DFT results

FeNbAs [P-62m, hexagonal]; r2SCAN meta-GGA (remark: not the ground state; doubtful: it relaxed to a cell whose proportions differ from the given one's by over 8%); calculated band gap: 0.00 eV